DFT results

crystal, system, theory, θ_max(F–Ti–O) [°]
gaseous TiF4(OMe2)⁻, "doublet, anion of: (dimethyl ether)tetrafluorotitanium", ωB97X-D3(BJ), 174